Calculated properties

* CaLu2HfO6 [Pc]: r2SCAN+U, at the excited state's structure E_CBM − E(Eu²⁺ 5d) 1.61 eV